Calculated properties

Task: estimate the r²SCAN+U+rVV10 result for Ge11 Mn6 O28 (space group P1̄) (remark: the magnetic order is undecided).
Answer: largest atomic moment 4.20 μB, magnetisation 0.24 T and lead of parallel spins over the best other order -2 meV per magnetic atom

Q: What does r²SCAN+U give for Cr3 Mn1 O14 Y4 (space group R3̄m)?
A: The largest atomic moment is 2.76 μB, the magnetisation is 0.43 T and the lead of parallel spins over the best other order is 15 meV per magnetic atom.